Computed values

- transition state of the gas-phase silylation MoH2Cp2 + SiHCl3 → MoH(SiCl3)Cp2 + H2, singlet path: ωB97X-D3(BJ) H-H distance (forming bond) 0.77 Å, H-H Mayer bond order (forming bond) 0.86